Formula & Symmetry & Method & Result \\
\hline
Ca2MgCu3Sn4 & P-4m2 & DFT-r2SCAN & average QTAIM charge of Ca 1.42 e; average QTAIM charge of Mg 1.52 e; average QTAIM charge of Cu -0.48 e; average QTAIM charge of Sn -0.73 e \\
Pt6Zn5Si & Immm & DFT-r2SCAN & cell volume per atom 14 A^3/atom \\
C15H20Cl2N2Ru & #2 & r²SCAN+rVV10 shifted to the HSE06 gap & long-wavelength limit of the optical refractive index n_∞ 1.80; ε_∞ 3.23; refractive index at a wavelength of 589 nm 1.84; long-wavelength Δn 0.095; optical birefringence at 589 nm 0.109; Abbe no. 29 \\
UPaCs2Se6 & #225 & r²SCAN+rVV10 & absolute local spin moment on U including SOC 1.17 Bohr magnetons \\
Ac3Mg2TaO9 & P-3m1 & DFT-r2SCAN & EFG tensor eigenvalue V_zz for Mg 0.007 ×10²¹ V/m²; asymmetry parameter of the electric field gradient at Mg 0.00; size of the Mg NMR quadrupolar coupling C_Q 0.032 MHz; highest Mg NQR frequency 0.010 MHz; EFG tensor eigenvalue V_zz for Ta -4.11 ×10²¹ V/m²; asymmetry parameter of the electric field gradient at Ta 0.00 \\
NpCdRbTe3 & #11 & r²SCAN+rVV10 & EFG tensor eigenvalue V_zz for Rb 1.58 ×10²¹ V/m²; asymmetry parameter of the electric field gradient at Rb 0.36; size of the Rb NMR quadrupolar coupling C_Q 5.11 MHz; highest Rb NQR frequency 2.61 MHz; EFG tensor eigenvalue V_zz for Cd -3.74 ×10²¹ V/m²; asymmetry parameter of the electric field gradient at Cd 0.34 \\
CrThB4 & #55 & DFT-r2SCAN & formation energy -0.6 eV/atom \\
RuNiLaB2 & #119 & DFT-r2SCAN & ε_1 at 633 nm 8.8; absorptive part ε_2 of the complex permittivity for 633 nm light 22 \\
PuTe2 & #129 & r²SCAN+rVV10 & C_abs/V of a small sphere in water (400–700 nm) 19 μm²/μm³; C_abs/V of a small sphere in water (700–1350 nm) 7.8 μm²/μm³ \\
C6H12MgO14P2 & P-1 & r²SCAN+rVV10 & H–O nearest-neighbor distance 0.97 Å; H–C nearest-neighbor distance 1.08 Å; C–O nearest-neighbor distance 1.23 Å; nearest-neighbour spacing d(C–C) 1.33 Å; P–O nearest-neighbor distance 1.48 Å; Mg–O nearest-neighbor distance 2.01 Å \\
Ti4YLa3O14 & #166 & DFT-r2SCAN & electron DOS effective mass 1.8 m₀; N_c at 300 K 6e+19 cm^-3; CB1–CB2 separation 0.00 eV; effective hole mass 1.4 m₀; m_dh* 3.3 m₀; effective density of states at the valence band edge at 300 K 1.5e+20 cm^-3 \\
Zn6Y2Ge3 & #189 & DFT-r2SCAN & ε_2^inter(3 eV) 23; ε_2^inter(5 eV) 8.2 \\
Ta2HfScC4 & #10 & DFT-r2SCAN & G 213 GPa; elastic modulus 506 GPa; transverse contraction ratio 0.19; density 11.2 g/cm3; B 271 GPa; universal anisotropy 0.02 \\
TlGeVI6 & #149 & r²SCAN+U+rVV10 & EFG tensor eigenvalue V_zz for Tl -3.75 ×10²¹ V/m²; asymmetry parameter of the electric field gradient at Tl 0.00; EFG tensor eigenvalue V_zz for Ge 0.45 ×10²¹ V/m²; asymmetry parameter of the electric field gradient at Ge 0.00; size of the Ge NMR quadrupolar coupling C_Q 2.15 MHz; highest Ge NQR frequency 0.358 MHz \\
RbCu2(CN)3·H2O & #14 & r²SCAN+rVV10 & energy separation between the two highest valence bands 0.00 eV \\
BiCaBS4 & #12 & r²SCAN+rVV10 & electron effective mass along an axis tilted 23 degrees from [101] 0.29 m₀; b-axis electron effective mass 0.42 m₀; m_e* along [10−1] 1.9 m₀ \\
In2MgAgTe4 & #42 & r²SCAN+rVV10 & C11 48.9 GPa; C12 26.3 GPa; C13 22.6 GPa; C22 86.8 GPa; C23 40.0 GPa; C33 31.1 GPa \\
Pb2AgTlCl6 & #146 & r²SCAN+rVV10 & occupied Pb 6s band centre relative to the VBM -6.25 eV; Pb 6p orbital occupancy per atom 1.2; Cl 3p orbital occupancy per atom 5.5; occupied Cl 3p band centre relative to the VBM -2.21 eV \\
tetragonal LaC2 & - & DFT-r2SCAN & electronic density of states at the Fermi level N(E_F) 0.33 per eV per atom \\
IrFeY2Si2 & #115 & DFT-r2SCAN & ρλ figure of merit along the worst transport axis 33.3 ×10⁻¹⁶ Ω m²; current spin polarization 13 % \\
RbGeH3 & #11 & DFT-r2SCAN & size of the Ge NMR quadrupolar coupling C_Q 68.7 MHz; highest Ge NQR frequency 11.4 MHz \\
BiGaHf4 & #97 & DFT-r2SCAN & EFG tensor eigenvalue V_zz for Hf 9.83 ×10²¹ V/m²; asymmetry parameter of the electric field gradient at Hf 0.40; size of the Hf NMR quadrupolar coupling C_Q 801 MHz; highest Hf NQR frequency 169 MHz; EFG tensor eigenvalue V_zz for Ga 11.4 ×10²¹ V/m²; asymmetry parameter of the electric field gradient at Ga 0.00 \\
Sc5Si2Te2 & #64 & DFT-r2SCAN & G 47.9 GPa; elastic modulus 119 GPa; transverse contraction ratio 0.24; density 4.61 g/cm3; B 75.8 GPa; universal anisotropy 0.18 \\
CuIr6Ti5 & #71 & DFT-r2SCAN & mean ε2 over 800–2500 nm (interband only, no Drude term) 23 \\
NpCeK2N4 & #10 & DFT-r2SCAN & effective mass of electrons 7.00 m₀ \\
Ca2GeSe4 & #62 & r²SCAN+rVV10 & bulk/shear modulus ratio 2.49; longitudinal elastic wave velocity (v_l) 3.91 km/s; S-wave velocity V_S 2.00 km/s; v_m 2.24 km/s; T_Debye 218 K; κ_L,min 0.47 W/m-K \\
AgCuLa2Si2 & #187 & DFT-r2SCAN & Ag 4d orbital occupancy per atom 9.7; band center ε_4d − E_F of occupied Ag states -5.66 eV; Si 3p orbital occupancy per atom 3.3; band center ε_3p − E_F of occupied Si states -2.11 eV \\
Sr4PS2 & Cmcm & r²SCAN+rVV10 & average QTAIM charge of Sr 1.39 e; average QTAIM charge of P -2.09 e; average QTAIM charge of S -1.57 e \\
In2AgBa & #63 & DFT-r2SCAN & unscreened free-electron (Drude) plasma energy 3.96 eV; lowest principal unscreened plasma frequency 3.46 eV; first (lowest) plasmon energy 9.50 eV; solar absorptance α_s (opaque) 43 %; visible light transmittance of a 10 nm film 24 %; hyperbolic window width 0.00 eV \\
GaPd9Hf2 & #123 & DFT-r2SCAN & DOS at the Fermi level (SOC included) 0.22 per eV per atom \\
HgGeTeO6 & #149 & DFT-r2SCAN & electron DOS effective mass 0.23 m₀; N_c at 300 K 2.7e+18 cm^-3; CB1–CB2 separation 4.12 eV; effective hole mass 1.2 m₀; m_dh* 2.6 m₀; effective density of states at the valence band edge at 300 K 1.1e+20 cm^-3 \\
Ga14Ca13 & #12 & DFT-r2SCAN & free-carrier plasma frequency 1.44 eV; √⟨v_F²⟩ 2.23 ×10⁵ m/s; product of resistivity and mean free path 57.4 ×10⁻¹⁶ Ω m²; minimum plasma frequency 1.27 eV; largest principal plasma frequency 1.56 eV; electrical resistivity times electron mean free path (ρ·λ) for transport along the best axis 50.0 ×10⁻¹⁶ Ω m² \\